Computed values

r2SCAN molecular dynamics gives the recoil ejection of GeF from the surface of HF-modified Ge(100) (3.1 HF nm⁻² added to the bare p(2×2) buckled-dimer surface) (one run with GeF recoiling as a unit at an initial 6.811 eV along the outward normal, bound to the surface by 3 Ge–Ge bonds, its Ge starting 1.66 Å below the uppermost atom, 1.28 nm² supercell at 0 K) a magnetic moment within the GeF's atomic spheres (at 143.8 fs) of 0.18 μB, a magnetic moment within the GeF's atomic spheres (at 178.3 fs) of 0.26 μB and a magnetic moment within the GeF's atomic spheres (at 215.8 fs) of 0.31 μB.